Formula	System	Method	Remark	Enthalpy relative to the separated reactants at 298 K [kJ/mol]
the reactant complex of the gas-phase silylation MoCl4 + SiH2Cl2 → Mo(SiHCl2)Cl3 + HCl	triplet	r²SCAN-D4//ωB97X-D3(BJ)	not checked against measurements	-10.6
post-reactive complex for WOCl4 + Al(CH3)3 → WO(CH3)Cl3 + Al(CH3)2Cl (ligand exchange, gas phase)	singlet	PW6B95-D3(BJ)//ωB97X-D3(BJ)	not checked against measurements	-144.9
the reactant complex of the gas-phase abstraction Ga(C2H5)3 + OH → Ga(C2H4)(C2H5)2 + H2O	doublet	r²SCAN-D4//ωB97X-D3(BJ)	not checked against measurements	-210.5
product complex of the gas-phase ligand exchange Ir(hfac)(CO)2 + AlH3 → IrH(CO)2 + AlH2(hfac)	singlet; hfac: hexafluoroacetylacetonate	r²SCAN-D4//ωB97X-D3(BJ)	not checked against measurements	-283.6
pre-reaction complex for the gas-phase reaction HCl + Si(O)(OSiH3)2 → SiCl(OH)(OSiH3)2	singlet; second reactant: a molecular model of a silanone, which is an Si=O; surface modeled: silica	PBE0-D3(BJ)//ωB97X-D3(BJ)	not checked against measurements	-45.4
the reactant complex of the gas-phase ligand exchange RhF6 + AlH3 → RhHF5 + AlH2F	quartet	PW6B95-D3(BJ)//ωB97X-D3(BJ)	not checked against measurements	-461.5
intermediate species in the vapor-phase ligand exchange of Ti(CH3)Cl3 with AlH3 producing TiH(CH3)Cl2 and AlH2Cl	singlet, with both the old and the new bonds	PBE0-D3(BJ)//ωB97X-D3(BJ)	not checked against measurements	-88.7
gas-phase pre-insertion complex of MoOCl4 and SiF2 leading to MoO(SiClF2)Cl3	singlet	r²SCAN-D4//ωB97X-D3(BJ)	not checked against measurements	-33.1
the reactant complex of the gas-phase protolysis Ni(tmeda)Cl2 + N2H4 → Ni(NH2NH)(tmeda)Cl + HCl	triplet; tmeda: tetramethylethylenediamine	PBE0-D3(BJ)//ωB97X-D3(BJ) (ωB97X-V for some structures)	not checked against measurements	-83.2
entrance-channel complex of the gas-phase MoCl4 + SiH(CH3)3 → MoHCl3 + SiCl(CH3)3 exchange reaction	triplet	PBE0-D3(BJ)//ωB97X-D3(BJ)	not checked against measurements	-45.1
reactant complex of the gas-phase protolysis Al(CH3CH(CH3)O)(CH3)2 + N2H4 → Al(NH2NH)(CH3)2 + CH3CH(CH3)OH	singlet	PW6B95-D3(BJ)//ωB97X-D3(BJ)	not checked against measurements	-105.7
the reactant complex of the gas-phase abstraction Ir(MeCp)(cod) + CH3 → Ir(cyclo[C(CH2)CHCHCHCH])(cod) + CH4	doublet; cod: 1,5-cyclooctadiene	r²SCAN-D4//ωB97X-D3(BJ)	not checked against measurements	-6.1